| Formula | Space group | Case | Theory | Remark | Result |
|---|---|---|---|---|---|
| a-InGaZnO₄ surface at a coverage of 6.9 OH/nm² | - | band of the antisymmetric deformation of CH3 bonded to C (mixed with the scissor of CH2 bonded to C and N; 4 modes per cell) at the reacting site before the step O-H* + O-SiH2(NEt2)* → (O)2SiH2* + HNEt2 (earlier: SiH2(NEt2)2 binds at O-H and loses NEt2 as HNEt2), cell area 1.2 nm² | rev-vdW-DF2 | such values missed their lab check in r2SCAN+rVV10; one small patch, and a learned potential made the glass | harmonic wavenumber (intensity-weighted mean) 1433 cm-1 |
| AlN(101̄0) passivated with one OH group on every outermost Al and one H atom on every outermost N | - | band of the antisymmetric deformation of CH3 bonded to N (12 modes per cell) at the reacting site after the step O-H* + Hf(NMe2)4 → O-Hf(NMe2)3* + HNMe2, cell area 0.9 nm² | rev-vdW-DF2 | the product may have lower forms | harmonic wavenumber (intensity-weighted mean) 1436 cm-1 |
| (110)-oriented silicon with hydrogen surface termination outside the reaction site | - | band of the antisymmetric deformation of CH3 bonded to Si (2 modes per cell) at the reacting site after the step SiH3CH3(g) → SiH2CH3* + H* (at two bonded surface atoms (bare Ge and bare Ge)), cell area 1.3 nm² | DFT (PBEsol) | the product may have lower forms | harmonic wavenumber (intensity-weighted mean) 1375 cm-1 |
| germanium (Ge) | - | Oᵢ-Si_Ge complex, at the measured lattice, charge 0, Cs symmetry, local vibrational mode: the highest of 4, shared by the defect's O and Si | r2SCAN meta-GGA | - | harmonic wavenumber 1020 cm-1; harmonic wavenumber (64-site cell, one k-point) 1022 cm-1; harmonic wavenumber (³⁰Si in place of ²⁸Si at the defect's Si) 1013 cm-1; harmonic wavenumber (¹⁸O in place of ¹⁶O at the defect's O) 975 cm-1 |
| zinc(II) oxide (ZnO) | - | Si_Zn-Mg_Zn complex, charge +2, Cs symmetry, local vibrational mode: the 9th highest of 9 found about its light atoms, in a phonon gap | r2SCAN meta-GGA | its lab check passed, but had no case like this; further local modes may be missing | harmonic wavenumber 292 cm-1; harmonic wavenumber (²⁶Mg in place of ²⁴Mg at the defect's Mg) 290 cm-1 |
| gallium(III) nitride (GaN) | - | Mg_Ga-B_Ga complex, charge 0, C1 symmetry, local vibrational mode: the 7th highest of 9, in a phonon gap | r2SCAN meta-GGA | its lab check passed, but had no case like this | harmonic wavenumber 432 cm-1; harmonic wavenumber (¹⁰B in place of ¹¹B at the defect's B) 436 cm-1 |
| HfO2 | Pca21 | Si on Hf's site next to a vacancy of Hf, charge -4, C1 symmetry, local vibrational mode: the 3rd highest of 3, mostly of atoms other than the defect's Si | HSE06 at r²SCAN's lattice | its lab check passed, but had no case like this; may lie within the host's longitudinal optical band | harmonic wavenumber 842 cm-1 |
| rutile titania | - | Hᵢ-v_Ti complex, charge -3, Cs symmetry, local vibrational mode: the highest of 2, mainly a stretch of O-H | r2SCAN meta-GGA | the perfect host has unstable modes in r2SCAN | harmonic wavenumber 3605 cm-1; harmonic wavenumber (D in place of the defect's H) 2623 cm-1; harmonic wavenumber (¹⁸O in place of ¹⁶O at an O 0.97 Å from the defect's H) 3594 cm-1 |
| (101)-oriented alpha-cristobalite SiO₂ with 4.9 Q3 Si-OH surface sites per nm² | - | gain peak (mostly the N-H stretch of NH bonded to C and Hf) in the infrared difference spectrum (after less before, reacting groups only, field normal to the surface, 20 cm-1 line width) of the step O-HfCl3* + MeNH2 → O-HfCl2(NHMe)* + HCl (earlier: HfCl4 binds at O-H and loses Cl as HCl), cell area 1.6 nm² | r²SCAN+rVV10 | such values missed their lab check in r2SCAN+rVV10; the product may have lower forms | harmonic wavenumber 3457 cm-1 |
| pristine Ir(111) slab | - | band of the Ir-H stretch of IrH bonded to 9 Ir (2 modes per cell) at the reacting site after the step H2 → H* + H* (H2 dissociates at a bond to H), cell area 1.0 nm² | r²SCAN+rVV10 | such values missed their lab check in r2SCAN+rVV10; the product may have lower forms | harmonic wavenumber (intensity-weighted mean) 2198 cm-1; anharmonic wavenumber (Morse estimate) 2114 cm-1; harmonic wavenumber with D in place of H 1558 cm-1 |
| Ru(0001)-(2×2)-O (hcp hollow, 1/4 ML) | - | band of the skeletal bend at N bonded to two C and two Ru (mixed with the rock of CH3 bonded to N; symmetric Ru-N stretch of N bonded to two C and two Ru; the highest in wavenumber of 3 such; one mode per cell) at the reacting site after the step Ti(NMe2)4 → Ti(NMe2)3* + NMe2*, cell area 1.0 nm² | DFT (PBEsol) | such values missed their lab check in r2SCAN+rVV10; the product may have lower forms | harmonic wavenumber 511 cm-1 |
| (0001) face of beta-Si₃N₄ carrying 6.0 OH sites and 6.0 NH sites per nm² | - | band of the symmetric C-H stretch of CH3 bonded to Si (3 modes per cell) at the reacting site after the step O-H* + SiMe3(NMe2) → O-SiMe3* + HNMe2, cell area 1.5 nm² | DFT (PBEsol) | such values missed their lab check in r2SCAN+rVV10; the product may have lower forms | harmonic wavenumber (intensity-weighted mean) 2942 cm-1 |